| crystal | symmetry | system | functional | remark | result |
|---|---|---|---|---|---|
| GaAs(100)-(2×2), ending in As dimers with one H each | - | recoil ejection of H from the surface, outermost H coordinated to 1 As of the surface, one run after a 3.245 eV kick straight out along the normal, lateral cell area 1.28 nm², 0 K | r2SCAN molecular dynamics | - | hydrogen height increase Δh at 2.31 fs 0.53 Å; hydrogen height increase Δh at 5.51 fs 1.05 Å; hydrogen height increase Δh at 10.48 fs 1.56 Å; hydrogen height increase Δh at 17.6 fs 2.06 Å |
| gas-phase reaction of RhCl(CO)₂ with GeH₄ giving the oxidative-addition product RhH(GeH₃)Cl(CO)₂ | - | - | PBE0-D3(BJ)//ωB97X-D3(BJ) | the same calculation in ωB97M-V missed its lab check on transition metals' reaction enthalpies | H(products) − H(reactants) at 298 K -74.4 kJ/mol |
| (2×1)-reconstructed Si(100) surface with each dimer capped by one OH and one H and all OH on the same side of the row | - | gain peak (mostly the Si-H stretch of SiH bonded to three Si) in the infrared difference spectrum (after less before, reacting groups only, field normal to the surface, 20 cm-1 line width) of the step O-H* + O-MoO2Cl* → (O)2MoO2* + HCl (earlier: MoO2Cl2 binds at O-H and loses Cl as HCl), 1.2 nm² surface cell | r2SCAN+rVV10 | not checked against measurements; the product may have lower forms | IR intensity increase ΔI per cell, as one line of the same peak height 19 km/mol |
| substrate-free ZrO₂ film 8 cation layers thick, cut parallel to the (100) plane of the tetragonal P42/nmc crystal | - | indexed with a = 3.6 Å, b = 3.6 Å, c = 5.2 Å, (2×1) surface cell, unpassivated | r2SCAN+rVV10 | this method missed its lab check; it may have no barrier to the lower form; only metastable | Δd_1,2/d_bulk (cation layers counted from the higher-vacuum-level face) -10.3 %; Δd_2,3/d_bulk (cation layers counted from the higher-vacuum-level face) 8.3 %; Δd_3,4/d_bulk (cation layers counted from the higher-vacuum-level face) -2.0 %; Δd_4,5/d_bulk (cation layers counted from the higher-vacuum-level face) 2.8 %; Δd_5,6/d_bulk (cation layers counted from the higher-vacuum-level face) -2.9 %; Δd_6,7/d_bulk (cation layers counted from the higher-vacuum-level face) 9.5 % |
| wurtzite Al0.75Sc0.25N with Mg on 8.33% of the cation sites and Hf on 8.33% of the cation sites | - | stress-free, one quasi-random Al28Sc12Hf4Mg4N48 cell, lowest unconstrained path found for polarization reversal in 48 formula units | r²SCAN | not checked against measurements | ΔEsw (switching barrier) 54.4 meV per formula unit |
| porous organosilicate glass (SiCOH) with a CH3:Si ratio of 2:3 (Si₂₇C₁₈O₄₅H₅₄ model) | - | reaction Si-CH3 + H2S → Si-SH + CH4 of one molecule with one Si-CH3 bond, single representative site, Si-C length 1.84 Å, attacked Si coordination 3 O + 1 C, leaving C coordination 3 H + 1 Si, angles at C of 110, 111 and 111 deg to the bond, intact molecule beside it | r2SCAN+rVV10 | the glass is a bond-switching model | distance between the attacked Si and the leaving C 1.84 Å; Si(attacked)–S(molecule) distance 4.75 Å; distance between the attacking molecule's sulfur and the transferring hydrogen 1.34 Å; distance d(C–H) between the leaving and transferred atoms 3.52 Å |
| CaF2 | Fm-3m | C on F's site | DD-RSH-CAM | the host's gap may be too wide | (2−/3−) level relative to the valence band maximum 12.64 eV; (2−/3−) level's depth below the conduction band minimum 0.70 eV |
| elementary step Mo(OH)Cl₄(ads) + H(ads) → MoCl₄(ads) + H₂O(ads) on tetragonal MoSi₂(110) (Mo/Si termination) | - | - | harmonic transition-state theory on RPBE//rev-vdW-DF2 | the saddle is only one stage's, and another may be higher; DFT didn't follow the whole path | common logarithm of the rate constant of the forward reaction in s⁻¹ per site, at 200 °C and unit coverages 1.7; common logarithm of the rate constant of the forward reaction in s⁻¹ per site, at 300 °C and unit coverages 3.6; common logarithm of the rate constant of the forward reaction in s⁻¹ per site, at 400 °C and unit coverages 5.0; log10(k_rev/s⁻¹) at 300 °C, per site at unit coverages 3.4 |